First-principles data

formula  symmetry  theory  remark  result
ZnMnTe₂  P4̄m2  r2SCAN+rVV10  -  heat capacity per unit mass at constant volume and 298 K 0.256 J/(g K)
GaAlO₃  Pna2₁  r²SCAN  signs depend on the cell's orientation  piezoelectric stress coefficient e15 -0.42 C/m²; piezoelectric stress coefficient e24 -0.27 C/m²; piezoelectric stress coefficient e31 -0.09 C/m²; piezoelectric stress coefficient e32 0.19 C/m²; piezoelectric stress coefficient e33 -0.61 C/m²